r2SCAN+D3(BJ)-ATM run on NaBC in P6₃/mmc, hexagonal, under biaxial strain of +1.5% in the (0001) plane finished: εs = 10.9
r²SCAN run on Mg₂Cd₂Zn₂SO₅ in C2, monoclinic (remark: doubtful) finished: εs = 8.9
r2SCAN+D3(BJ) run on Sc₆YGaO₁₂ in R3̄, rhombohedral finished: εs = 14.9
r²SCAN run on PtSnS in Pca2₁, orthorhombic (remark: doubtful) finished: εs = 23.3
GGA-PBEsol run on NaLi4NBr2 in R-3m finished: εs = 9.3
r2SCAN+D3(BJ)-ATM run on Rb2OsO2F4 in C2/m finished: εs = 7.0
GGA-PBEsol run on BeZnGe₂As₄ in I4̄, tetragonal (remark: doubtful) finished: εs = 15.9
GGA-PBEsol run on BeZn5SSe5 in Pm finished: εs = 9.8